Crystal	Symmetry	System	Functional	Remark	Result
silicon-I	-	carbon-chlorine pair (C$_{Si}$–Cl$_{i}$), net spin moment: 1 μB for charge 0, 0 μB for charge -1, metastable defect configuration for charge 0	r2SCAN meta-GGA	it has rearranged away from the named sites; such barriers missed their lab check, and real ones can be far lower	classical electron-capture energy barrier from the crossing of the configuration-coordinate curves, initial charge 0 0.04 eV; activation barrier for capture of an electron at charge 0, Marcus model 0.04 eV; E$_{b}$ (Marcus), hole capture, q = -1 0.42 eV
a-InGaZnO (In:Ga:Zn = 2:1:3)	-	Zn atom (neighbours O at 1.88 and 1.94 Å; H at 1.66 Å; nearest metal Zn at 2.87 Å; 1.66 Å from the defect) at an O vacancy with one H 3.0 Å away (charge 0; as H on metal; the missing O was bonded to 2 In and 2 Zn; the metals nearest to the vacant site are In at 1.8 Å, Zn at 2.1 Å, Zn at 2.1 Å, Zn at 2.5 Å and Zn at 3.4 Å)	LAK on r2SCAN geometries	a learned potential made the glass; the structure isn't a minimum in HSE06; this form is never the stable one in HSE06	s-orbital spin population in the atom's PAW sphere 0.011 electrons; p spin population ρ$_{p}$ inside the atom's PAW sphere 0.026 electrons; local d spin magnetization in the PAW sphere 0.011 electrons
Mo-Al compound Mo$_{3}$Al	Pm$\bar{3}$n, No. 223	sodium incorporated on the aluminum sublattice (NaAl)	optB86b-vdW on r2SCAN geometries	not checked against measurements	dissolution energy of Na with elemental bulk Na and Al as reference states 4.43 eV
Al$_{2}$SiO$_{5}$ glass	-	reaction Si-O + H2 → Si-H + H-O of one molecule with one Si-O bond, attack on Si with 4 O ligands, at one bond of length 1.57 Å selected for a low TS, leaving O attached to 1 Si and 1 Al at 147° relative to the bond	rev-vdW-DF2 on r2SCAN+rVV10 geometries	not checked against measurements; a learned potential made the glass; the search is unsure in glasses with a metal	reactant complex energy with respect to the isolated molecule and the empty glass 0.12 eV
β-Si$_{3}$N$_{4}$(0001) surface terminated with 6.0 NH$_{2}$ and 6.0 NH per nm²	-	band of the scissor of NH2 bonded to Si (3 modes per cell) at the reacting site before the step N-H* + Mo(NtBu)2(NMe2)2 → N-Mo(NtBu)2(NMe2)* + HNMe2, lateral cell size 1.5 nm²	DFT (PBEsol)	not checked against measurements	per-cell infrared absorption intensity for light polarized normal to the surface 88 km/mol
SnS-type monolayer PbGeSe$_{2}$ with Ge and Se in the upper half and Pb and Se in the lower half	-	uniform switching path, fixed lattice constants	r2SCAN meta-GGA	not checked against measurements	polarization switching barrier 194.05 meV per 4-atom cell
wurtzite gallium nitride	P6$_{3}$mc, No. 186	phosphorus-fluorine pair (P$_{N}$–F$_{i}$), net spin moment: 0 μB for charge +3, 1 μB for charge +2, metastable defect configuration for charge +3	HSE06 hybrid DFT	it has rearranged away from the named sites; one charge is never the lowest (negative U); such energies were too low in their lab check	vertical photoluminescence energy for electron capture at charge +3 2.31 eV; vertical optical transition energy for hole ionization at q = +3 0.90 eV
amorphous In-Ga oxide (In:Ga = 2:1)	-	In atom (bonded to 5 O; 2.63 Å from the defect) at an O vacancy (charge +2; the missing O was bonded to 2 In and 1 Ga; nearest metals Ga at 2.0 Å, In at 2.2 Å, In at 2.6 Å, In at 3.0 Å and Ga at 3.4 Å)	r2SCAN meta-GGA	not checked against measurements; a learned potential made the glass; without the cell's charged background, about 0.2 eV higher per unit of positive charge; with the core hole its sign may differ	In 1s binding energy shift in the initial-state approximation, relative to the In mean in the pristine film 0.14 eV; ΔE$_{B}$(In 1s, initial state) with respect to the same site in the defect-free cell 0.09 eV
O vacancy in the interfacial region between an amorphous Al$_{2}$O$_{3}$ film and the ZnO(11$\bar{2}$0) substrate	-	2.4 Å into the ZnO from interface 2, at a site bonded to 4 Zn, Fermi level at the VBM of ZnO, against O2 molecules	HISS	one site in one model; not converged with the cell's size; not checked against measurements	defect formation energy in charge state +2 -0.80 eV; defect formation energy in charge state +1 1.99 eV; defect formation energy in charge state 0 4.42 eV
clean platinum (111) surface	-	reaction H2O → OH* + H* (dissociative adsorption), 1.07 nm² slab cell	r2SCAN+rVV10	its electronic state is in doubt	ZPE contribution to the surface reaction barrier E$_{a}$, referenced to the adsorbed reactant -0.15 eV; zero-point correction to E$_{TS}$, with the separated reactants as the zero of energy -0.08 eV; zero-point vibrational energy (ZPVE) correction to the adsorption energy of the reactant before it reacts 0.08 eV; ΔZPE of reaction (separated reactants → product) -0.05 eV
(111) surface of iridium with 25% of its fcc hollows occupied by oxygen in a 2×2 superstructure	-	C atom (bonded to H and C, and to 2 Ir of the surface) of intact adsorbed C2H2, areal coverage of 0.98 per square nanometer	RPBE ΔSCF on r2SCAN+rVV10 geometries	not checked against measurements; a bond of the surface opens	C 1s CLS (ref. C bonded to H and C in gaseous C$_{2}$H$_{2}$, work function of the adsorbate-free surface added) -2.36 eV
pristine (111) facet of Ag	-	ordered monolayer of the thiol C11H22S (R-SH → RS* + ½ H2, R = undec-10-enyl), coverage 4.63 molecules nm⁻², 1 per surface cell	BEEF-vdW on rev-vdW-DF2 geometries	not checked against measurements; without the metal adatoms that real thiolates bind	ΔE$_{rxn}$ per molecule (vs uncoated surface + gas, negative if favourable) -0.90 eV
amorphous Ga-Zn-O with Ga:Zn = 5:1	-	Ga atom (bonded to 5 O at 1.88 to 1.98 Å), defect-free quenched configuration #3	LAK on r2SCAN geometries	such values missed their lab check; a learned potential made the glass	⁷¹Ga C_Q 24.7 MHz
silicon (space group Fd-3m) substitutionally doped with beryllium to 7.7×10²⁰ atoms/cm³ (1.56 atomic percent)	-	neutral dopants arranged periodically, fixed undoped r2SCAN cell, without spin-orbit interaction	LAK on r2SCAN geometries	the same calculation in HSE06 missed its lab check; the mass is rough, as the band is strongly mixed	hole Drude effective mass 0.430 m₀; unscreened Drude plasma energy 2.23 eV
amorphous In-Zn-O with In:Zn = 1:5	-	O atom (bonded to 4 Zn at 1.94 to 2.03 Å) (the higher in coupling of 2 such), defect-free quenched configuration #5	LAK on r2SCAN geometries	such values missed their lab check; a learned potential made the glass	¹⁷O quadrupole coupling C_Q (eQV_zz/h) -0.99 MHz
bilayer of α-In2Se3-type Al2Se3 (fourfold side down) in AbBcA CbBaC stacking	-	stacking written from the bottom layer up, anion sites capitalized	r2SCAN+rVV10	not checked against measurements; rough, as the gap is nearly or fully closed	energy relative to the AbBcA BaAcB stacking 2.01 meV per unit cell; change in electrostatic potential from the bottom vacuum to the top vacuum -3815.5 mV; interlayer charge transfer (electrons moved from the lower to the upper layer) -1.63 ×10¹² cm⁻²
C diffusion along the coincidence interface of Ir(111) with TiN(001)	-	surface cell ratio 16:11, misorientation 4.3°, ε1 = 3.6% and ε2 = 0.3% in TiN	r2SCAN meta-GGA	this method missed its lab check; an idealized interface	E(substitutional C) − E(most stable C state there) 1.82 eV; interstitial carbon energy relative to the most stable carbon state there 0.00 eV
OH/H-terminated Si$_{0.5}$Ge$_{0.5}$(100) (OH on Si and H on Ge of each dimer, alternating sides along the row)	-	C atom (in C11H24N3Zr; bonded to H, 2 C and Zr; one of 5 alike) of reacted ZrCp(NMe2)3 (turned into C11H24N3Zr (with H from the slab, on O)), areal coverage of 0.82 per square nanometer	HSE06 ΔSCF on r2SCAN+rVV10 geometries	not checked against measurements; one random arrangement of the alloy; other products may be lower	C 1s CLS vs. gaseous ZrCp(NMe2)3 (C bonded to H, 2 C and Zr) -0.54 eV
(CH3)2NNH2* → N(CH3)2* + NH2* on Rh(111) precovered with 6.0 Cl atoms/nm²	-	lateral cell area: 1.01 nm²	harmonic transition-state theory on r2SCAN+rVV10//rev-vdW-DF2	the same calculation in rev-vdW-DF2 missed its lab check on clean surfaces' barriers; the layer rearranges into a higher form than its reference, and a lower one may exist; the slab's lower magnetic state isn't used; may be too fast, as any rise to the separated fragments isn't counted	log10 k$_{fwd}$ (s⁻¹) at 200 °C 5.4; log10 k$_{fwd}$ (s⁻¹) at 300 °C 7.0; log10 k$_{fwd}$ (s⁻¹) at 400 °C 8.0
hydroxylated (101) surface of α-cristobalite SiO$_{2}$, 4.9 OH nm⁻², all single silanols	-	reaction O-H* + SbCl3 → O-SbCl2* + HCl (first ligand exchange), 1.63 nm² slab cell	ωB97M-V//r2SCAN+rVV10 with a CCSD(T) cluster correction	not checked against measurements	E$_{ads}$ of the unreacted molecule (negative = bound) -0.67 eV; energy of the separated products relative to the separated reactants 0.09 eV; E$_{rxn}$ with the gaseous product still adsorbed, relative to the separated reactants -0.23 eV; energy needed to release the adsorbed product into the gas phase 0.32 eV
zinc-blende GaAs	F-43m	interstitial Zn, charge +1, 1 unpaired electron, no free-carrier scattering, 1e20 defects/cm³	PBEsol (partly with r2SCAN force constants) + T-matrix and Boltzmann transport	the same calculation in r2SCAN missed its lab check on dopants that give free carriers; the defect's scattering is probably a little low; leaves out scattering by the defect's spin or reorientation; from a small supercell, whose images affect the defect strongly	κ$_{lat}$(200 K) 30.8 W/(m·K); κ$_{lat}$(400 K) 17.0 W/(m·K); κ$_{lat}$(600 K) 11.7 W/(m·K)
Mo at the coherent Ir(111)/Ru(0001) interface	-	1 solute per 0.77 nm², 1:1 surface unit cell match, twist angle 0°, Ru strain 0.5% and 0.5%	r2SCAN meta-GGA	not checked against measurements; an idealized interface, with no sites tried inside the Ru	minimum segregation energy over all sites, relative to a substitutional site in bulk Ir (negative if bound) 0.18 eV
aqueous [AuBr(H2O)]	-	linear, singlet	ωB97M-V/SMD//B3LYP-D4 with no outer waters	-	Au-Br bond order (Wiberg) 0.57; gold–water Wiberg bond order (WBO) 0.24
gas-phase reaction of WO$_{2}$Cl$_{2}$ with (CH$_{3}$)$_{3}$CNH$_{2}$ giving WO$_{2}$((CH$_{3}$)$_{3}$CNH)Cl and HCl	-	-	ωB97M-V//ωB97X-D3(BJ)	-	ratio of the Eckart tunneling-corrected to the uncorrected rate constant for the highest TS at 100 °C 1.1; ratio of the Eckart tunneling-corrected to the uncorrected rate constant for the highest TS at 200 °C 1.1; ratio of the Eckart tunneling-corrected to the uncorrected rate constant for the highest TS at 300 °C 1; ratio of the Eckart tunneling-corrected to the uncorrected rate constant for the highest TS at 400 °C 1
CH$_{3}$NCH$_{2}$* → CH$_{2}$NCH$_{2}$* + H* on the Al-terminated Ni$_{2}$Al$_{3}$(10$\bar{1}$1) surface	-	-	harmonic transition-state theory on r2SCAN+rVV10//rev-vdW-DF2	the same calculation in rev-vdW-DF2 missed its lab check on barriers	log10 k$_{fwd}$ (s⁻¹) at 200 °C 5.9; log10 k$_{fwd}$ (s⁻¹) at 300 °C 7.1; log10 k$_{fwd}$ (s⁻¹) at 400 °C 8.0; lg(k$_{rev}$/s⁻¹) at 300 °C, site-normalised, unit coverages 8.3; log10 of the reactive uptake coefficient per gas-surface collision at T = 300 °C 0.0
the reaction SiH2I2* → SiHI2* + H* on Si-terminated CoSi2(111) precovered with 2.7 Me-amd per nm²	-	1.49 nm² cell, Me-amd: N,N'-dimethylacetamidinate	rev-vdW-DF2	this method missed its lab check on clean surfaces' barriers; the layer rearranges into a lower form than its reference; the layer rearranges into a higher form than its reference, and a lower one may exist; the layer has a lower arrangement that the search missed; the barrier may be too low, as DFT didn't follow the whole path	transition-state energy relative to the separately adsorbed products 1.18 eV
the reaction Co(iPr-amd)2(g) + CH3OH(g) → Co(s) + 2 HiPr-amd(g) + HCHO(g)	-	HiPr-amd: N,N'-diisopropylacetamidine, iPr-amd: N,N'-diisopropylacetamidinate	optB88-vdW//rev-vdW-DF2	this method missed its lab check, putting depositions too far uphill	E$_{elec}$(products) − E$_{elec}$(reactants) -0.51 eV; free energy change of the reaction at 200 °C, 1 bar of each gas -1.51 eV; free energy change of the reaction at 300 °C, 1 bar of each gas -1.70 eV; free energy change of the reaction at 400 °C, 1 bar of each gas -1.89 eV
polar orthorhombic (Pca21) HfO$_{2}$ with Y on 6.25% of the cation sites and compensating vacancies on 1.56% of the O sites	-	(111) film, +3% biaxial strain, Hf$_{30}$Y$_{2}$O$_{63}$ SQS cell, homogeneous polarization switching via Pbcm with O crossing the cation planes	DFT-LDA	the same calculation in r2SCAN+rVV10 missed its lab check; real films switch at far lower fields	intrinsic coercive field for forward switching, from the steepest slope of the energy path 22.7 MV/cm; ideal coercive field from the steepest point of the switching energy profile, backward 20.8 MV/cm
AlAs (F-43m) with Be on 1.56% of the Al sites (3.4×10²⁰ cm⁻³)	-	periodic array of neutral dopants, at the undoped r2SCAN lattice, no spin-orbit coupling	TASK on r2SCAN geometries	not checked against measurements	VBM position above E$_{F}$ in the charged, jellium-compensated undoped cell with the same hole count 0.091 eV
cubic yttrium oxide	Ia$\bar{3}$, No. 206	aluminum-aluminum pair (AlY–AlY), charge -1, spin 1/2, on the Y site with 6 O at a mean 2.28 Å and the Y site with 6 O at a mean 2.28 Å, about C1 symmetry, nucleus: O with 1 Al at 1.86 Å and 3 Y at 2.37 to 2.40 Å, 2.4 Å from the atom with the most spin	r2SCAN on HSE06 geometries	in a test radical the isotropic part was over 25% off the all-electron value	¹⁷O A$_{iso}$ -21.3 MHz; uniaxial hyperfine constant b of the oxygen-17 nucleus (A∥ = a + 2b) -2.48 MHz
a-InGaZnO (In:Ga:Zn = 1:2:1)	-	O atom (bonded to 1 In, 1 Ga and 2 Zn; to 1 In, 1 Ga and 1 Zn without the defect; 2.88 Å from the defect) at an O vacancy with one H 3.3 Å away (charge -1; as H on metal; the missing O was bonded to 2 Ga and 1 Zn; the metals nearest to the vacant site are In at 1.5 Å, Ga at 1.8 Å, Zn at 2.1 Å, In at 3.2 Å and Ga at 3.3 Å)	HSE06 on r2SCAN geometries	such values missed their lab check; a learned potential made the glass; metals trap two of the electrons, and in HSE06 such forms are almost never as stable as charge +1	¹⁷O quadrupole coupling C_Q (eQV_zz/h) -2.62 MHz
otherwise H-covered Ge(001) with a (2×1) reconstruction	-	reaction Br* + H* → HBr(g) (recombinative desorption) at facing atoms of two dimer rows (Ge-Br and Ge-H), 2.56 nm² slab cell	transition-state theory on HSE06-D3(BJ)//r2SCAN+rVV10	r2SCAN+rVV10 missed its lab check on barriers; a spin crossing wasn't calculated; the products lie above the transition state	log10 of the rate constant in s⁻¹ at 300 °C -6.5; log10 of the rate constant in s⁻¹ at 400 °C -3.5; log10 of the rate constant in s⁻¹ at 500 °C -1.3